Calculated properties

reaction Rh(acac)(cod)* + O* → Rh(cyclo[CH2CH2CHCHCH2CHCHCH])(acac)* + OH* on Rh(211) precovered with 7.9 O per nm², 1.78 nm² cell, acac: acetylacetonate, cod: 1,5-cyclooctadiene by harmonic transition-state theory on RPBE//rev-vdW-DF2 (remark: the surface itself rearranges; the layer rearranges into a higher form than its reference, and a lower one may exist; may be too fast, as any rise to the separated fragments isn't counted) -> lg(kf/s⁻¹) at 200 °C, site-normalised, unit coverages -5.4, lg(kf/s⁻¹) at 300 °C, site-normalised, unit coverages -2.1, lg(kf/s⁻¹) at 400 °C, site-normalised, unit coverages 0.2
reaction Ru(PhEt)(chd)* → Ru(PhEt)* + chd* on Ru(10-15) precovered with 1.2 PhEt per nm², 1.69 nm² cell, PhEt: ethylbenzene, chd: 1,3-cyclohexadiene by harmonic transition-state theory on RPBE//rev-vdW-DF2 (remark: an adsorbate's ring lies on the surface, and has nearly left its metal; close to its periodic image, so may depend on the cell's size; may be too fast, as any rise to the separated fragments isn't counted) -> log10 k_fwd (s⁻¹) at 200 °C 8.8, log10 k_fwd (s⁻¹) at 300 °C 9.5, log10 k_fwd (s⁻¹) at 400 °C 10.0
cyclo[C(CH)CCCHCH(O)]_ad + O_ad → cyclo[C(CH)CCCCH(O)]_ad + OH_ad on the (100) surface of Ir by harmonic transition-state theory on r2SCAN+rVV10//rev-vdW-DF2 (remark: the same calculation in rev-vdW-DF2 missed its lab check on barriers) -> lg(kf/s⁻¹) at 200 °C, site-normalised, unit coverages -1.4, lg(kf/s⁻¹) at 300 °C, site-normalised, unit coverages 1.0, lg(kf/s⁻¹) at 400 °C, site-normalised, unit coverages 2.8, log10 of the reverse reaction rate per site in s⁻¹ at unit coverages and 300 °C 3.5